crystal & symmetry & theory & bulk modulus [GPa] \\
\hline
Ga1 Ni3 Si2 & P6/mmm, hexagonal & MACE-MPA-0 (machine-learned potential) & 161 \\